DFT (PBEsol) predicts that Mn at the Ti position in tetragonal TiS2 (No. 141) (sublattice concentration 1/8) has a lattice constant a of 6.784 Å, a lattice constant c of 9.527 Å, a mean distance from the doped site to its 6 nearest neighbours of 2.325 Å and a change in volume per atom of -1.414 %.
r²SCAN+rVV10 gives neutral antisite Pt on the Co sublattice in rhombohedral AlPtCoTi (No. 160) (32-atom supercell, referenced to the pure elements) a defect formation energy of -0.02 eV.
SevenNet-l3i5+D3(BJ) (machine-learned potential) gives tetragonal CsIF(110) surface (No. 139) (6.2 Å thick film) a surface energy of 0.14 J/m².
r²SCAN+rVV10 predicts that the (11-20) surface of HNiOCl (P63mc) (6.6 Å film) has a largest spin moment on one atom of 1.652 μB.
DFT (PBEsol) predicts that hexagonal VTi2C (No. 194) (remark: without LO-TO splitting) has a top optical phonon of 643 cm⁻¹.
DFT (PBEsol) gives rhombohedral K2O6IBr (No. 160) a mean electronic relative permittivity of 3.489, a long-wavelength refractive index (mean over directions) of 1.868 and a birefringence (extraordinary less ordinary index) of -0.149.
HISS gives Cd4S3Se (Pmn21) a calculated band gap of 2.45 eV.
r²SCAN+D3(BJ) predicts that a neutral Cu interstitial defect in trigonal Pt4TiSe8Te2 (No. 156) (simulation box of 45 atoms) has a largest shift of a host atom of 0.133 Å.